Simulation summary

| compound | symmetry | method | result |
|---|---|---|---|
| KCoCl3 | P63/mmc | r²SCAN+U shifted to the HSE06 gap | long-wavelength index of refraction 1.71; ion-clamped dielectric constant 2.92; optical constant n at 589 nm 1.73; birefringence in the long-wavelength limit 0.027; Δn at 589 nm 0.029; Abbe number V$_d$ 40 |
| CuAl2Cr3S8 | R3m | r²SCAN shifted to the HSE06 gap | long-wavelength index of refraction 2.77; ion-clamped dielectric constant 7.70; optical constant n at 589 nm 3.13; birefringence in the long-wavelength limit 0.019; Δn at 589 nm 0.077; direct absorption onset at α = 1 μm⁻¹ 2.39 eV |
| monoclinic NaAl$_2$WO$_6$ | C2/c | r²SCAN+U shifted to the HSE06 gap | long-wavelength index of refraction 1.91; ion-clamped dielectric constant 3.64; optical constant n at 589 nm 1.96; birefringence in the long-wavelength limit 0.176; Δn at 589 nm 0.207; direct absorption onset at α = 1 μm⁻¹ 2.66 eV |
| tetragonal K$_2$Na$_4$Fe$_2$O$_5$ | P4$_2$/mnm | r²SCAN+U shifted to the HSE06 gap | long-wavelength index of refraction 1.77; ion-clamped dielectric constant 3.13; optical constant n at 589 nm 1.84; birefringence in the long-wavelength limit 0.017; Δn at 589 nm 0.034; Abbe number V$_d$ 14 |
| triclinic In$_2$GaTiBr$_6$ | P$\bar{1}$ | r²SCAN+U+rVV10 shifted to the HSE06 gap | long-wavelength index of refraction 2.24; ion-clamped dielectric constant 5.03; optical constant n at 589 nm 2.42; birefringence in the long-wavelength limit 0.083; Δn at 589 nm 0.133; direct absorption onset at α = 1 μm⁻¹ 2.34 eV |
| ZnInRhO4 | Imma | r²SCAN shifted to the HSE06 gap | long-wavelength index of refraction 2.17; ion-clamped dielectric constant 4.71; optical constant n at 589 nm 2.25; birefringence in the long-wavelength limit 0.060; Δn at 589 nm 0.076; direct absorption onset at α = 1 μm⁻¹ 3.41 eV |
| tetragonal Mg$_{30}$ZnTiO$_{32}$ | P4/mmm | r²SCAN+U shifted to the HSE06 gap | long-wavelength index of refraction 1.74; ion-clamped dielectric constant 3.01; optical constant n at 589 nm 1.76; birefringence in the long-wavelength limit 0.003; Δn at 589 nm 0.005; direct absorption onset at α = 1 μm⁻¹ 5.83 eV |
| monoclinic Na$_3$MnCl$_6$ | P2$_1$/c | r²SCAN+U shifted to the HSE06 gap | long-wavelength index of refraction 1.80; ion-clamped dielectric constant 3.25; optical constant n at 589 nm 1.85; birefringence in the long-wavelength limit 0.146; Δn at 589 nm 0.311; direct absorption onset at α = 1 μm⁻¹ 1.91 eV |